{"compound": "hafnium niobium oxide (HfNbO4)", "space_group": "I-4m2", "method": "GGA-PBEsol", "density of states within about 0.2 eV of the Fermi energy [states/eV per atom]": 0.807, "ħω_p (directional average) [eV]": 2.120, "ωp (basal plane) [eV]": 2.557, "Drude ħω_p (c-axis component) [eV]": 0.635, "direction-averaged ρλ [10⁻¹⁶ Ω m²]": 15.97, "basal-plane resistivity scaling figure of merit (ρ0λ) [10⁻¹⁶ Ω m²]": 11.18}
{"compound": "O6 Se1 Sr1 Zr1", "space_group": "P312", "system": "on the lattice of SrZrTeO6", "method": "r²SCAN", "remark": "without LO-TO splitting", "ω_max(Γ) [1/cm]": 643}
{"compound": "Ta2Nb3W", "space_group": "Cm", "method": "r²SCAN", "heat of formation [eV atom⁻¹]": -0.01}
{"compound": "barium strontium mercury antimonide (BaSrHgSb2)", "space_group": "Cmc21", "method": "r²SCAN", "theoretical density [g cm⁻³]": 6.250, "mean nearest-neighbour (NN) spacing [Å]": 3.113, "unit-cell edge length a [Å]": 4.838, "cell parameter along the b axis [Å]": 18.65, "lattice parameter c [Å]": 7.878, "mean radius of the first coordination shell around the antimony site [Å]": 3.248}
{"compound": "lithium manganese gallium oxide (LiMn2GaO4)", "space_group": "I-42m", "method": "PBEsol+SOC", "remark": "not the ground state", "net magnetic moment μ [Bohr magnetons per atom]": 1.25}
{"compound": "Nb2Pd intermetallic", "space_group": "I4/mcm", "system": "on the lattice of Nb2Ni", "method": "r²SCAN", "density of states within about 0.2 eV of the Fermi energy [states/eV per atom]": 0.964}
{"compound": "ordered Mg0.2Cd0.8O", "space_group": "I-4", "method": "r²SCAN", "remark": "doubtful", "κL along the c axis at 300 K [W/m-K]": 7.080}
{"compound": "Cs1 Na2 O6 Rb1 Ti2", "space_group": "Amm2", "system": "+3.6% uniaxial strain along [100]", "method": "GGA-PBEsol", "remark": "without LO-TO splitting", "ω_max(Γ) [1/cm]": 806}
{"compound": "Cd5SSe3Te", "space_group": "R3m", "method": "r2SCAN+rVV10", "me* [m₀]": 0.09}
{"compound": "thallium cadmium zinc fluoride (Tl2CdZnF6)", "space_group": "P4/mmm", "system": "-1.2% biaxial strain in the (001) plane", "method": "r²SCAN", "mean atomic volume [Å3/atom]": 15.4}
{"compound": "VMo3Cu4Al4 intermetallic", "space_group": "I4mm", "method": "MACE-MPA-0 (machine-learned potential)", "mean atomic volume [Å3/atom]": 14.0}
{"compound": "Ir4Ga3Zn intermetallic", "space_group": "P4/mmm", "method": "GGA-PBEsol", "lowest zone-center optical phonon frequency (negative if imaginary) [1/cm]": 53.21, "basal-plane resistivity due to electron-phonon scattering at 300 K [μΩ·cm]": 4.582, "phonon-limited resistivity along the c axis at 300 K [μΩ·cm]": 5.452, "electron-phonon coupling constant λ": 0.135, "electron MFP at 300 K [nm]": 36.63}
{"compound": "CdMgSn intermetallic", "space_group": "P4/nmm", "method": "DFT-LDA", "remark": "doubtful: it includes the strain energy of another functional's geometry", "heat of formation [eV atom⁻¹]": -0.04}
{"compound": "V3Pt5", "space_group": "Amm2", "method": "HSE", "density of states within about 0.2 eV of the Fermi energy [states/eV per atom]": 0.633}
{"compound": "Pt5Al3 intermetallic", "space_group": "Cmmm", "method": "EAM (force field)", "remark": "doubtful: it relaxed to a cell whose proportions differ from the given one's by over 8%", "isotropic shear modulus μ (Hill approximation) [GPa]": 56.56, "polycrystalline Young's modulus (Hill) [GPa]": 156.1, "νH": 0.380, "aggregate compressional wave velocity VP [km s⁻¹]": 4.471, "polycrystalline shear wave velocity [km s⁻¹]": 1.970, "Debye temperature derived from elastic moduli [K]": 268.2}
{"compound": "B1 Co2 Si1 Y1", "space_group": "I4mm", "method": "GGA-PBEsol", "bulk modulus K [GPa]": 160}
{"compound": "ZrTe", "space_group": "P4/nmm", "system": "-2.4% biaxial strain in the (001) plane", "method": "rVV10", "remark": "doubtful", "strain-induced change in total energy [meV/atom]": 18.40}
{"compound": "Ga3AlN3Sb", "space_group": "R3m", "method": "PET-OMat-S (machine-learned potential)", "lowest zone-center optical phonon frequency (negative if imaginary) [1/cm]": 96.11}
{"compound": "Br1 I3 Pb1 Rb2", "space_group": "Immm", "method": "GGA-PBEsol", "mean atomic volume [Å3/atom]": 47.4}
{"compound": "MoAl intermetallic", "space_group": "Cm", "method": "r²SCAN", "heat of formation [eV atom⁻¹]": -0.16}
{"compound": "Ru2Al3 intermetallic", "space_group": "I4/mmm", "system": "+3.38% shear strain between [100] and [001]", "method": "vdW-DF-C09", "calculated electronic band gap [eV]": 0.00}
{"compound": "Cu2 Mg1 S3 Si1 Te1", "space_group": "Cm", "method": "GGA-PBEsol", "lowest zone-center optical phonon frequency (negative if imaginary) [1/cm]": 58.05}
{"compound": "Ag2 Br3 Cl2 Cs3", "space_group": "I4/mmm", "system": "+2% uniaxial strain along [110]", "method": "GGA-PBEsol", "strain-induced change in total energy [meV/atom]": 1.421, "uniaxial stress (tension positive) [GPa]": 0.623}
{"compound": "RhZnCu4 intermetallic", "space_group": "F-43m", "method": "r²SCAN", "resistivity ρ at 300 K [μΩ·cm]": 15.5}
{"compound": "Ge12 Pb1 Si3", "space_group": "P3m1", "method": "GGA-PBEsol", "mean atomic volume [Å3/atom]": 23.1}
{"compound": "magnesium yttrium carbide (MgY3C)", "space_group": "Pm-3m", "system": "+3% uniaxial strain along [110], other dimensions held", "method": "r²SCAN", "remark": "without LO-TO splitting", "ω_max(Γ) [1/cm]": 282}
{"compound": "Mo2 S1 Se2 Te1", "space_group": "R3m", "method": "r2SCAN+D3(BJ)-ATM", "mean atomic volume [Å3/atom]": 21.1}
{"compound": "Zr2V2W3", "space_group": "R-3m", "method": "r²SCAN", "mean atomic volume [Å3/atom]": 16.6}
{"compound": "scandium niobium silicide (ScNb2Si)", "space_group": "P4/mmm", "method": "RPA@r2SCAN", "heat of formation [eV atom⁻¹]": -0.25}
{"compound": "ScIn2Ga2N5", "space_group": "R3m", "method": "HSE", "calculated electronic band gap [eV]": 1.60}
{"compound": "KSr2O6I", "space_group": "R-3", "method": "SevenNet-l3i5 (machine-learned potential)", "C44 [GPa]": 16.90, "νH": 0.305, "aggregate compressional wave velocity VP [km s⁻¹]": 4.157, "polycrystalline shear wave velocity [km s⁻¹]": 2.201, "Debye temperature derived from elastic moduli [K]": 289.4}
{"compound": "Be1 Ge1 Hg1 Te4", "space_group": "I-4", "method": "GGA-PBEsol", "C44 [GPa]": 27.52, "νH": 0.268, "aggregate compressional wave velocity VP [km s⁻¹]": 3.072, "polycrystalline shear wave velocity [km s⁻¹]": 1.730, "Debye temperature derived from elastic moduli [K]": 185.9}